DFT (PBEsol) run on GeSi3 [R3m], neutral Si vacancy (next to 1 Ge and 3 Si), 28-atom cell finished: mean outward shift of the defect site's first shell of neighbours = -0.254 Å, largest shift of a host atom = 0.432 Å
SevenNet-0+D3(BJ) (machine-learned potential) run on Mg2TiGeO6 [R3], neutral magnesium vacancy (site 2 of 2), 40-atom cell, from the pure elements finished: formation energy = 8.49 eV